Computed values

Task: estimate the r²SCAN result for Ba3Hf2TiO9 (P-3m1).
Answer: valence-band separation Ev1 − Ev2 0.00 eV

Task: estimate the r²SCAN result for Ti3TaIn2C2 (P3m1).
Answer: average volume per atom 15 Å^3/atom

Task: estimate the r²SCAN+rVV10 shifted to the HSE06 gap result for CsYMnTe3 (Cmcm).
Answer: refractive index n along [100] at λ = 589 nm 2.90, refractive index along the b axis at 589 nm 2.55 and index of refraction for c-polarized light (589 nm) 2.96

Q: What does r²SCAN+rVV10 give for Li2CuAt3 (Cc)?
A: The copper 3d occupation number per atom is 9.9, the band center ε_3d − E_VBM of occupied Cu states is -1.00 eV, the astatine 6p occupation number per atom is 5.6 and the band center ε_6p − E_VBM of occupied At states is -2.58 eV.